Computed values

We ran DFT-r2SCAN on orthorhombic hafnium tungsten silicide (HfWSi) in Pnma and found that its total magnetic moment per atom is 0.00 Bohr magnetons per atom.